Calculated properties

We ran harmonic transition-state theory on rev-vdW-DF2 on the reaction HI* → H* + I* on Rh(111) precovered with 3.0 PF3 per nm² (1.01 nm² cell) (remark: this method missed its lab check on clean surfaces' barriers; any barrier to entering the layer is left out; the saddle is mainly another motion than the bond's breaking) and found that its log10 of the reactive sticking coefficient at 300 °C, neglecting site blocking by the layer is 0.0.
When the reaction Ru(MeCp)2* → Ru(cyclo[C(CH2)CHCHCHCH])(MeCp)* + H* on Ru(0001) precovered with 7.5 CO per nm² (simulation cell of 1.59 nm² in the surface plane) is calculated with harmonic transition-state theory on RPBE//rev-vdW-DF2 (remark: any barrier to entering the layer is left out; may be too fast, as any rise to the separated fragments isn't counted), the log10 of the reactive sticking coefficient at 300 °C, neglecting site blocking by the layer is -23.2.
We ran harmonic transition-state theory on optB88-vdW//rev-vdW-DF2 on the reaction MoCp(CO)2(NO)* → Mo(CO)2(NO)* + (Cp)* on Mo(110) precovered with 4.6 NH per nm² (simulation cell of 1.75 nm² in the surface plane) (remark: the same calculation in rev-vdW-DF2 missed its lab check on clean surfaces' barriers; the barrier may be far too high, as the path may not begin at the reactant's lowest pose; DFT didn't follow the whole path; may be too fast, as any rise to the separated fragments isn't counted) and found that its log10 of the reactive sticking coefficient at 300 °C, neglecting site blocking by the layer is 0.0.